With HSE, we obtain for the chlorine-on-oxygen substitutional defect in amorphous indium-gallium-zinc oxide (In:Ga:Zn molar ratio of 1:3:6) (oxygen site, original nearest neighbors: Ga 1.83 Å, Zn 2.04 Å, In 2.13 Å) (remark: a learned potential made the glass; not checked against measurements; one site in one model) a Fermi level, counted upwards from the conduction band minimum, at which the ion takes two electrons and parts into a neutral O vacancy and a distant ion (charge +1) of 0.59 eV. With HISS, we obtain for Cl on O's site in amorphous InGaZnO4 (at an O site originally bonded to Ga at 1.93 Å, Zn at 1.95 Å, Ga at 1.97 Å) (remark: a learned potential made the glass; not checked against measurements; one site in one model) a Fermi level, counted upwards from the conduction band minimum, at which the ion takes two electrons and parts into a neutral O vacancy and a distant ion (charge +1) of 0.51 eV. With HSE, we obtain for the chlorine-on-oxygen substitutional defect in amorphous indium-gallium-zinc oxide (In:Ga:Zn molar ratio of 1:4:1) (O site originally coordinated by two Ga at 1.83 and 1.87 Å and one In at 2.25 Å) (remark: a learned potential made the glass; not checked against measurements; one site in one model) a Fermi level, counted upwards from the conduction band minimum, at which the ion takes two electrons and parts into a neutral O vacancy and a distant ion (charge +1) of 0.10 eV. With HSE, we obtain for F on O's site in amorphous In-Zn oxide (In:Zn = 1:5) (at an O site originally bonded to Zn at 1.96 Å, Zn at 1.99 Å, Zn at 2.01 Å, Zn at 2.09 Å) (remark: a learned potential made the glass; not checked against measurements; one site in one model; includes a lasting rearrangement of the glass) a Fermi level, counted upwards from the conduction band minimum, at which the ion takes two electrons and parts into a neutral O vacancy and a distant ion (charge +1) of 0.93 eV. Calculations on fluorine substituting for oxygen in amorphous indium gallium oxide with In:Ga = 1:5 (at the oxygen site whose three bonds to gallium measured 1.80, 1.85 and 1.95 Å before defect formation) with HSE06 (relaxed in HSE06) (remark: a learned potential made the glass; not checked against measurements; one site in one model) yield a Fermi level, counted upwards from the conduction band minimum, at which the ion takes two electrons and parts into a neutral O vacancy and a distant ion (charge +1) of -0.10 eV. Calculations on fluorine substituting for oxygen in amorphous indium gallium oxide with In:Ga = 1:1 (mean of the values at the individual sites) with HSE06 (relaxed in HSE06) (remark: a learned potential made the glass; not checked against measurements; the sites that gave a value needn't be typical) yield a Fermi level, counted upwards from the conduction band minimum, at which the ion takes two electrons and parts into a neutral O vacancy and a distant ion (charge +1) of 0.55 eV. Calculations on F on O's site in amorphous In-Ga-Zn oxide (In:Ga:Zn = 2:1:2) (at an O site originally bonded to Ga at 1.94 Å, Zn at 1.98 Å, Zn at 1.99 Å, In at 2.22 Å) with r²SCAN (remark: a learned potential made the glass; not checked against measurements; one site in one model) yield a Fermi level, counted upwards from the conduction band minimum, at which the ion takes two electrons and parts into a neutral O vacancy and a distant ion (charge +1) of 1.12 eV. Calculations on the chlorine-on-oxygen substitutional defect in amorphous indium-gallium-zinc oxide (In:Ga:Zn molar ratio of 2:3:1) (O site originally coordinated by two Ga at 1.84 and 1.87 Å and one In at 2.07 Å) with HISS (remark: a learned potential made the glass; not checked against measurements; one site in one model; includes a lasting rearrangement of the glass) yield a Fermi level, counted upwards from the conduction band minimum, at which the ion takes two electrons and parts into a neutral O vacancy and a distant ion (charge +1) of -0.38 eV. With r²SCAN, we obtain for fluorine substituting for oxygen in amorphous indium zinc oxide with In:Zn = 1:1 (at an O site with original bond lengths of 1.97, 1.98 and 2.02 Å (Zn–O) and 2.21 Å (In–O)) (remark: a learned potential made the glass; not checked against measurements; one site in one model) a Fermi level, counted upwards from the conduction band minimum, at which the ion takes two electrons and parts into a neutral O vacancy and a distant ion (charge +1) of 1.35 eV. Calculations on F on O's site in amorphous In-Ga oxide (In:Ga = 2:1) (at an O site originally bonded to In at 2.12 Å, In at 2.15 Å, In at 2.24 Å, In at 2.26 Å) with HSE06 (relaxed in HSE06) (remark: a learned potential made the glass; not checked against measurements; one site in one model; it settled at another place or with other bonds; includes a lasting rearrangement of the glass) yield a Fermi level, counted upwards from the conduction band minimum, at which the ion takes two electrons and parts into a neutral O vacancy and a distant ion (charge +1) of 1.14 eV. Calculations on F on O's site in amorphous In-Ga-Zn oxide (In:Ga:Zn = 10:1:1) (at an O site originally bonded to Ga at 1.84 Å, In at 2.04 Å, In at 2.14 Å) with HSE06 (relaxed in HSE06) (remark: a learned potential made the glass; not checked against measurements; one site in one model) yield a Fermi level, counted upwards from the conduction band minimum, at which the ion takes two electrons and parts into a neutral O vacancy and a distant ion (charge +1) of 0.42 eV. With HSE, we obtain for chlorine substituting for oxygen in amorphous gallium zinc oxide with Ga:Zn = 1:5 (mean of the values at the individual sites) (remark: a learned potential made the glass; not checked against measurements) a Fermi level, counted upwards from the conduction band minimum, at which the ion takes two electrons and parts into a neutral O vacancy and a distant ion (charge +1) of 0.16 eV.